HSE06 hybrid DFT gives the Sr-Zn-Ga-Sn compound SrZnGa2Sn [Imm2] a density of states within about 0.2 eV of the Fermi level of 0.156 states/eV per atom.

r2SCAN meta-GGA gives InGeTe2 [R-3m] (-0.5% [1-100] uniaxial strain) a density of states within about 0.2 eV of the Fermi level of 0.384 states/eV per atom, a mean Fermi velocity of 7.657 10⁵ m/s, an energy relative to the unstrained cell of 0.096 meV/atom and a uniaxial stress, positive in tension of -0.264 GPa.

r2SCAN meta-GGA predicts that HfV2B6 (hafnium vanadium boride) [P6/mmm] has a density of states within about 0.2 eV of the Fermi level of 0.362 states/eV per atom.

HSEsol gives Pt2Si (platinum silicide) [Fm-3m] a density of states within about 0.2 eV of the Fermi level of 0.469 states/eV per atom and a mean Fermi velocity of 6.445 10⁵ m/s.

SCAN predicts that Ta2PdSb3 (tantalum palladium antimonide) [P-4m2] has a density of states within about 0.2 eV of the Fermi level of 0.599 states/eV per atom.

rVV10 predicts that HfPt2Se3Te3 [P3m1] has a density of states within about 0.2 eV of the Fermi level of 0.286 states/eV per atom, a shear modulus (Hill average) of 25.66 GPa, a Young's modulus (Hill average) of 64.38 GPa, an elastic constant C11 of 117.7 GPa, an elastic constant C12 of 34.19 GPa and an elastic constant C13 of 25.78 GPa.

rev-vdW-DF2 gives the Pt-Au compound Pt3Au [P4/mmm] a density of states within about 0.2 eV of the Fermi level of 1.530 states/eV per atom and a mean Fermi velocity of 3.153 10⁵ m/s.

OFR2 gives the Ti-Cd compound TiCd2 [P4/nmm] (remark: doubtful) a density of states within about 0.2 eV of the Fermi level of 0.625 states/eV per atom.

r2SCAN+SOC gives CoPtGe (cobalt platinum germanide) [F-43m] a density of states within about 0.2 eV of the Fermi level of 0.509 states/eV per atom.

DFT (PBEsol) gives YC8 (yttrium carbide) [P6/mmm] a density of states within about 0.2 eV of the Fermi level of 0.183 states/eV per atom, a shear modulus (Hill average) of 112.6 GPa, a Young's modulus (Hill average) of 283.1 GPa, an elastic constant C11 of 771.7 GPa, an elastic constant C12 of 118.5 GPa and an elastic constant C13 of 38.77 GPa.

WC gives AgNbMoAl [P4mm] a density of states within about 0.2 eV of the Fermi level of 0.812 states/eV per atom and a mean Fermi velocity of 3.099 10⁵ m/s.

HSEsol gives BaPd2Si (barium palladium silicide) [R-3m] a density of states within about 0.2 eV of the Fermi level of 0.518 states/eV per atom and a mean Fermi velocity of 6.378 10⁵ m/s.

TASK predicts that Ga2NP [R3m] has a density of states within about 0.2 eV of the Fermi level of 0.043 states/eV per atom.

MS1 predicts that ordered CGe0.4Si0.6 [R3m] has a density of states within about 0.2 eV of the Fermi level of 0.213 states/eV per atom.

r2SCAN meta-GGA gives TiTaHfAl5 [P4/mmm] a density of states within about 0.2 eV of the Fermi level of 0.385 states/eV per atom.

HSE06 hybrid DFT gives the Ti-Ru-Ni compound TiRu2Ni [P4/mmm] a density of states within about 0.2 eV of the Fermi level of 0.722 states/eV per atom, a mean Fermi velocity of 5.240 10⁵ m/s, a shear modulus (Hill average) of 111.7 GPa, a Young's modulus (Hill average) of 293.1 GPa, an elastic constant C11 of 376.7 GPa and an elastic constant C12 of 181.1 GPa.

DFT (PBEsol) predicts that the Hf-Au-Al compound HfAu4Al [Cmmm] has a density of states within about 0.2 eV of the Fermi level of 0.151 states/eV per atom, a shear modulus (Hill average) of 49.40 GPa, a Young's modulus (Hill average) of 135.0 GPa, a Drude plasma energy (mean over directions) of 4.188 eV, a resistivity times mean free path, ρλ (mean over directions) of 27.49 10⁻¹⁶ Ω m² and a Poisson's ratio (Hill average) of 0.367.

DFT (PBEsol) predicts that Ta3Pb [Cmcm] has a density of states within about 0.2 eV of the Fermi level of 0.587 states/eV per atom.

OFR2 predicts that CuSe (copper selenide) [Pmmn] (at the lattice parameters of CuTe) has a density of states within about 0.2 eV of the Fermi level of 0.701 states/eV per atom.

M06-SX gives the V-Cr compound V3Cr [Fm-3m] a density of states within about 0.2 eV of the Fermi level of 0.863 states/eV per atom and a mean Fermi velocity of 6.857 10⁵ m/s.

LDA (VWN) gives Ba2ZrNbO6 [Fm-3m] (at 4 GPa) a density of states within about 0.2 eV of the Fermi level of 0.205 states/eV per atom.

HISS predicts that Hf3BN [R3m] has a density of states within about 0.2 eV of the Fermi level of 0.441 states/eV per atom.

rSCAN gives the V-Ru-Mo compound V6RuMo [Amm2] a density of states within about 0.2 eV of the Fermi level of 1.018 states/eV per atom.

DFT (PBEsol) gives the Mg-Ag-Zn compound Mg3AgZn2 [P4/mmm] a density of states within about 0.2 eV of the Fermi level of 0.288 states/eV per atom, a Drude plasma energy (mean over directions) of 7.665 eV, a Drude plasma energy (in the basal plane) of 7.858 eV, a Drude plasma energy (along c) of 7.262 eV, a resistivity times mean free path, ρλ (mean over directions) of 10.29 10⁻¹⁶ Ω m² and a resistivity times mean free path, ρλ (in the basal plane) of 9.914 10⁻¹⁶ Ω m².

HSE06 hybrid DFT predicts that TiNiAl2 [Cmcm] has a density of states within about 0.2 eV of the Fermi level of 0.344 states/eV per atom.

r2SCAN+rVV10 gives Mo3Pb [Pm-3n] a density of states within about 0.2 eV of the Fermi level of 0.611 states/eV per atom.

vdW-DF predicts that Pb3HgTe4 (lead mercury telluride) [P4/mmm] has a density of states within about 0.2 eV of the Fermi level of 0.425 states/eV per atom.

AM05 gives V3B4 [Immm] (-1% uniaxial strain along [100]) a density of states within about 0.2 eV of the Fermi level of 0.412 states/eV per atom.

HSE06 hybrid DFT predicts that the Zr-Ir-Cu compound Zr4IrCu [Cmmm] has a density of states within about 0.2 eV of the Fermi level of 0.425 states/eV per atom, a shear modulus (Hill average) of 62.11 GPa, a Young's modulus (Hill average) of 162.2 GPa, a Poisson's ratio (Hill average) of 0.306, a longitudinal speed of sound in a polycrystal of 4.987 km/s and a transverse speed of sound in a polycrystal of 2.638 km/s.

r2SCAN+D3(BJ) predicts that Ir4Tl4AlB (iridium thallium aluminum boride) [C2/m] has a density of states within about 0.2 eV of the Fermi level of 0.347 states/eV per atom.

HSE12s predicts that Y2C electride [R-3m] (-1.6% biaxial strain in the (0001) plane) has a density of states within about 0.2 eV of the Fermi level of 0.638 states/eV per atom, a mean Fermi velocity of 2.516 10⁵ m/s, an energy relative to the unstrained cell of 7.701 meV/atom and a mean in-plane stress, positive in tension of -3.396 GPa.

HSE06 hybrid DFT gives LaAuCu2 [R3m] a density of states within about 0.2 eV of the Fermi level of 0.513 states/eV per atom and a mean Fermi velocity of 4.870 10⁵ m/s.